Calculated properties

* TiSiO<sub>4</sub>(100) slab [Cmmm, No. 65], 12.6 Å slab: GGA-PBE electron affinity χ 6.24 eV
* MgIn<sub>2</sub>Sb [Cm, No. 8]: WC atomic volume 26.0 Å³ per atom
* LaTh<sub>3</sub>Zn<sub>2</sub> [Fmm2, No. 42], neutral zinc-site vacancy (VZn), supercell of 24 atoms: r2SCAN meta-GGA largest host-atom relaxation distance 0.121 Å
* Mg<sub>3</sub>H<sub>4</sub>O<sub>5</sub> [P-3m1, No. 164]: r2SCAN+D3(BJ) calculated max. energy gap near E<sub>F</sub> 4.741 eV, calculated highest occupied to lowest unoccupied eigenvalue gap 4.741 eV
* Hf<sub>2</sub>ZrTiO<sub>8</sub> [Pm, No. 6], neutral hafnium-site vacancy (VHf) (site 1 of 2), supercell of 24 atoms: GGA-PBEsol (remark: doubtful) total spin moment m<sub>s</sub> of the cell 4 μB
* Au<sub>2</sub>WS<sub>4</sub> [P-42m, No. 111]: PBE+D3(BJ) (remark: doubtful) mean high-frequency relative permittivity 7.227, n<sub>∞</sub> (orientational average) 2.688
* orthorhombic PtSi(100) slab [Pnma, No. 62], 11.2 Å slab: DFT-LDA (remark: doubtful: the k-mesh, or the interpolation on it, may be too coarse) DOS within ~0.2 eV of E<sub>F</sub> 0.283 states/eV per atom
* Zr2SnPtS8 [C2/m]: GGA-PBE calculated energy band gap 0.58 eV
* WSSe [P-3m1, No. 164], freestanding sheet, 4 monolayers: PBE+D3(BJ) electron affinity χ 3.59 eV
* AlB2-type TiB<sub>2</sub>: RPBE DOS within ~0.4 eV of E<sub>F</sub> 0.130 states/eV per atom
* ZrMoN<sub>2</sub>(11-20) slab [P-6m2, No. 187], 8.8 Å slab: GGA-PBE DOS within ~0.2 eV of E<sub>F</sub> 0.499 states/eV per atom
* CaMgSi, thin (11-20)-oriented layer, roughly 9 angstroms thick, using the ordered phase's crystallographic axes, outermost magnesium atoms replaced by silver: GGA-PBE DOS within ~0.2 eV of E<sub>F</sub> 0.419 states/eV per atom
* BaAlSiH(11-20) slab [P3m1, No. 156], 4.3 Å slab: GGA-PBE (remark: doubtful: it includes the strain energy of another functional's geometry) surface formation energy 0.77 J m-2
* CaSr<sub>3</sub>(111) slab [Pm-3m, No. 221], 3.4 Å slab: PW91 (remark: doubtful) DOS within ~0.2 eV of E<sub>F</sub> 0.352 states/eV per atom
* InGa<sub>4</sub>AlSb<sub>6</sub> [R3, No. 146], neutral antimony-site vacancy (VSb) (next to 4 Ga), 24-atom supercell, elemental reference states: PBE+D3 (remark: doubtful: it includes the strain energy of another functional's geometry) defect formation enthalpy ΔH<sub>f</sub> 2.64 eV
* InSb, thin (100)-oriented layer, approximately 12 Å thick, with As on the outermost Sb sites: GGA-PBE DOS within ~0.2 eV of E<sub>F</sub> 0.424 states/eV per atom